When the cyclic adsorbate cyclo[CCH2CH2CHCCH2CHCH] on a Rh(100) slab is calculated with rev-vdW-DF2, the shortest C-Rh distance (adsorbate C, surface Rh) is 2.03 Å and the maximum C-C bond length within the adsorbate is 1.55 Å.